Computed values

formula & system & method & remark & O K-edge absorption cross section at the 1st of 3 peaks [Mb] & O K-edge XANES peak height (absolute cross section, 2nd of 3 peaks) [Mb] & O K-edge absorption cross section at the 3rd of 3 peaks [Mb] \\
\hline
a-InGaZnO4 (cooling rate 3 K/ps) & O atom (neighbours Ga at 1.86 Å (which has 4 O), Zn at 1.94 Å (4 O), In at 2.09 Å (5 O)), defect-free, quenched sample 1, 1 eV broadening, energy scale calibrated to ZnO's measured peak & r2SCAN with a full core hole & not checked against measurements; a learned potential made the glass & 0.96 & 0.83 & 0.46 \\